Sn₃PbSe₄ (space group #221) by PBE (remark: doubtful: it includes the strain energy of another functional's geometry) → mixing energy relative to PbSe and SnSe in the Fm3̄m structure 5.878 meV atom⁻¹
SnPb₃Se₄ (space group #221) by PBEsol (remark: doubtful: the cell and its end members may not have kept one structure) → mixing energy relative to PbSe and SnSe in the Fm3̄m structure 5.368 meV atom⁻¹